Formula & Case & Theory & Remark & 200 °C forward rate constant, log10(k/s⁻¹) & 300 °C forward rate constant, log10(k/s⁻¹) & 400 °C forward rate constant, log10(k/s⁻¹) \\
\hline
reaction Ru(Me-amd)2(CO)2* → Ru(Me-amd)(CO)2* + Me-amd* on Ru(0001) precovered with 5.0 CH3 per nm² & 1.59 nm² cell, Me-amd: N,N'-dimethylacetamidinate & harmonic transition-state theory on r2SCAN+rVV10//rev-vdW-DF2 & the same calculation in rev-vdW-DF2 missed its lab check on clean surfaces' barriers; DFT didn't follow the whole path; may be too fast, as any rise to the separated fragments isn't counted & 7.2 & 8.2 & 9.0 \\